Calculated properties

transition-state theory on HSE06-D3(BJ)//r2SCAN+rVV10 predicts that the etch step (*O)3Si(CH3) + HF(g) + HF(g) → (*O)3SiF + CH4(g) + HF(g) (HF replacing CH3, with a second HF as the proton's relay) on amorphous SiO$_2$ with a surface Si-CH$_3$ density of 4.1 nm⁻² (Si site, reactant r(Si-O) = 1.61, 1.64, 1.66 Å and r(Si-C) = 1.84 Å, rupture of the 1.84 Å bond, A$_{cell}$ = 1.45 nm²) (remark: r2SCAN+rVV10 missed its lab check on barriers; a higher saddle may lie on the way; may include the release of crowding strain; one patch of a glass that a learned potential made; one site of one small amorphous model) has a base-10 logarithm of the first-order rate constant in s⁻¹ for reaction of the adsorbed reactant at 25 °C of -30.3, a base-10 logarithm of the first-order rate constant in s⁻¹ for reaction of the adsorbed reactant at 250 °C of -12.5 and a base-10 logarithm of the first-order rate constant in s⁻¹ for reaction of the adsorbed reactant at 600 °C of -3.1.
transition-state theory on ωB97M-V//r2SCAN+rVV10 gives the etch step (*Si)3SiH + H2O(g) + H2O(g) → (*Si)3Si(OH) + H2(g) + H2O(g) (H2O replacing H, with a second H2O as the proton's relay) on Si(111) with one H bonded to every outermost Si atom (cell area 1.15 nm²) (remark: r2SCAN+rVV10 missed its lab check on barriers) a log10 of the first-order rate constant in s⁻¹ for reaction of the adsorbed reactant at 25 °C of -12.6, a log10 of the first-order rate constant in s⁻¹ for reaction of the adsorbed reactant at 250 °C of -3.0 and a log10 of the first-order rate constant in s⁻¹ for reaction of the adsorbed reactant at 600 °C of 1.9.